DFT results

Si$_3$Ge (P-4m2) with a substitutional C concentration of 2.5×10²⁰/cm³ (2.08% of Ge lattice sites), ordered alloy, neutral dopants in a periodic supercell, undoped r2SCAN lattice parameters, without SOC | TASK on r²SCAN geometries (remark: not checked against measurements) | energy of the conduction valley at 0.33 of the way from Γ to Z relative to the band edge (undoped host): 0.254 eV | change on doping in the energy of the conduction valley at 0.33 of the way from Γ to Z relative to the band edge: -0.022 eV
Si$_3$Ge (P-4m2) with a substitutional Te concentration of 2.5×10²⁰/cm³ (2.08% of Ge lattice sites), ordered alloy, neutral dopants in a periodic supercell, undoped r2SCAN lattice parameters, without SOC | TASK on r²SCAN geometries (remark: not checked against measurements; its carriers are neither clearly free nor bound) | energy of the conduction valley at 0.33 of the way from Γ to Z relative to the band edge (undoped host): 0.254 eV
Al-doped Si$_3$Ge (P-4m2, 1.5×10²¹ cm⁻³, 12.5% of Ge sites substituted), ordered alloy, neutral dopants in a periodic supercell, undoped r2SCAN lattice parameters, without SOC | r2SCAN (remark: not checked against measurements) | energy of the conduction valley at 0.33 of the way from Γ to Z relative to the band edge (undoped host): 0.189 eV | change on doping in the energy of the conduction valley at 0.33 of the way from Γ to Z relative to the band edge: -0.040 eV
Si$_3$Ge (P-4m2) with a substitutional C concentration of 7.5×10²⁰/cm³ (6.25% of Ge lattice sites), ordered alloy, neutral dopants in a periodic supercell, undoped r2SCAN lattice parameters, without SOC | LAK on r²SCAN geometries (remark: not checked against measurements) | energy of the conduction valley at 0.33 of the way from Γ to Z relative to the band edge (undoped host): 0.156 eV | change on doping in the energy of the conduction valley at 0.33 of the way from Γ to Z relative to the band edge: -0.027 eV
Si$_3$Ge (P-4m2) with a substitutional Sn concentration of 7.5×10²⁰/cm³ (6.25% of Ge lattice sites), ordered alloy, neutral dopants in a periodic supercell, undoped r2SCAN lattice parameters, without SOC | LAK on r²SCAN geometries (remark: not checked against measurements) | energy of the conduction valley at 0.33 of the way from Γ to Z relative to the band edge (undoped host): 0.156 eV | change on doping in the energy of the conduction valley at 0.33 of the way from Γ to Z relative to the band edge: 0.004 eV
Si3Ge (P-4m2) with Bi on 4.17% of the Si sites (1.5×10²¹ cm⁻³), ordered alloy, periodic array of neutral dopants, site beside 2 Si and 2 Ge, at the undoped r2SCAN lattice, site symmetry mm2, no spin-orbit coupling | LAK on r²SCAN geometries (remark: not checked against measurements; another form is close in energy, and other methods may prefer it) | energy of the conduction valley at 0.33 of the way from Γ to Z relative to the band edge (undoped host): 0.156 eV | change on doping in the energy of the conduction valley at 0.33 of the way from Γ to Z relative to the band edge: -0.095 eV
Si3Ge (P-4m2) with B on 4.17% of the Si sites (1.5×10²¹ cm⁻³), ordered alloy, periodic array of neutral dopants, site beside 4 Si, at the undoped r2SCAN lattice, site symmetry -42m, no spin-orbit coupling | r2SCAN (remark: not checked against measurements; another form is close in energy, and other methods may prefer it) | energy of the conduction valley at 0.33 of the way from Γ to Z relative to the band edge (undoped host): 0.189 eV | change on doping in the energy of the conduction valley at 0.33 of the way from Γ to Z relative to the band edge: 0.076 eV
Si$_3$Ge (P-4m2) with a substitutional C concentration of 7.5×10²⁰/cm³ (2.08% of Si lattice sites), ordered alloy, periodic array of neutral dopants, site beside 4 Si, at the undoped r2SCAN lattice, site symmetry -42m, no spin-orbit coupling | HSE06 on r²SCAN geometries (remark: not checked against measurements; another form is close in energy, and other methods may prefer it) | energy of the conduction valley at 0.33 of the way from Γ to Z relative to the band edge (undoped host): 0.179 eV | change on doping in the energy of the conduction valley at 0.33 of the way from Γ to Z relative to the band edge: 0.033 eV
Si$_3$Ge (P-4m2) with a substitutional B concentration of 2.5×10²⁰/cm³ (2.08% of Ge lattice sites), ordered alloy, neutral dopants in a periodic supercell, undoped r2SCAN lattice parameters, without SOC | LAK on r²SCAN geometries (remark: not checked against measurements) | energy of the conduction valley at 0.33 of the way from Γ to Z relative to the band edge (undoped host): 0.156 eV | change on doping in the energy of the conduction valley at 0.33 of the way from Γ to Z relative to the band edge: -0.005 eV
As-doped Si$_3$Ge (P-4m2, 1.5×10²¹ cm⁻³, 12.5% of Ge sites substituted), ordered alloy, neutral dopants in a periodic supercell, undoped r2SCAN lattice parameters, without SOC | LAK on r²SCAN geometries (remark: not checked against measurements) | energy of the conduction valley at 0.33 of the way from Γ to Z relative to the band edge (undoped host): 0.156 eV | change on doping in the energy of the conduction valley at 0.33 of the way from Γ to Z relative to the band edge: 0.100 eV
P-substituted Si$_3$Ge (P-4m2 host, 6.25% P occupancy of the Ge sites, 7.5×10²⁰ dopants per cm³), ordered alloy, neutral dopants in a periodic supercell, undoped r2SCAN lattice parameters, without SOC | HSE06 on r²SCAN geometries (remark: not checked against measurements) | energy of the conduction valley at 0.33 of the way from Γ to Z relative to the band edge (undoped host): 0.179 eV | change on doping in the energy of the conduction valley at 0.33 of the way from Γ to Z relative to the band edge: 0.019 eV
Si$_3$Ge (P-4m2) with a substitutional N concentration of 7.5×10²⁰/cm³ (6.25% of Ge lattice sites), ordered alloy, periodic array of neutral dopants, at the undoped r2SCAN lattice, site symmetry m, no spin-orbit coupling | LAK on r²SCAN geometries (remark: not checked against measurements; another form is close in energy, and other methods may prefer it) | energy of the conduction valley at 0.33 of the way from Γ to Z relative to the band edge (undoped host): 0.156 eV | change on doping in the energy of the conduction valley at 0.33 of the way from Γ to Z relative to the band edge: -0.030 eV
Si$_3$Ge (P-4m2) with a substitutional Te concentration of 7.5×10²⁰/cm³ (2.08% of Si lattice sites), ordered alloy, periodic array of neutral dopants, site beside 2 Si and 2 Ge, at the undoped r2SCAN lattice, site symmetry mm2, no spin-orbit coupling | r2SCAN (remark: not checked against measurements; another form is close in energy, and other methods may prefer it) | energy of the conduction valley at 0.33 of the way from Γ to Z relative to the band edge (undoped host): 0.189 eV | change on doping in the energy of the conduction valley at 0.33 of the way from Γ to Z relative to the band edge: -0.088 eV
Si3Ge (P-4m2) with Bi on 6.25% of the Ge sites (7.5×10²⁰ cm⁻³), ordered alloy, periodic array of neutral dopants, at the undoped r2SCAN lattice, no spin-orbit coupling | TASK on r²SCAN geometries (remark: not checked against measurements) | energy of the conduction valley at 0.33 of the way from Γ to Z relative to the band edge (undoped host): 0.254 eV | change on doping in the energy of the conduction valley at 0.33 of the way from Γ to Z relative to the band edge: 0.130 eV
Si3Ge (P-4m2) with Al on 3.12% of the Ge sites (3.8×10²⁰ cm⁻³), ordered alloy, periodic array of neutral dopants, at the undoped r2SCAN lattice, no spin-orbit coupling | TASK on r²SCAN geometries (remark: not checked against measurements) | energy of the conduction valley at 0.33 of the way from Γ to Z relative to the band edge (undoped host): 0.254 eV | change on doping in the energy of the conduction valley at 0.33 of the way from Γ to Z relative to the band edge: -0.012 eV
Si$_3$Ge (P-4m2) with a substitutional Ga concentration of 3.8×10²⁰/cm³ (1.04% of Si lattice sites), ordered alloy, periodic array of neutral dopants, site beside 2 Si and 2 Ge, at the undoped r2SCAN lattice, site symmetry mm2, no spin-orbit coupling | LAK on r²SCAN geometries (remark: not checked against measurements; another form is close in energy, and other methods may prefer it) | energy of the conduction valley at 0.33 of the way from Γ to Z relative to the band edge (undoped host): 0.156 eV | change on doping in the energy of the conduction valley at 0.33 of the way from Γ to Z relative to the band edge: 0.001 eV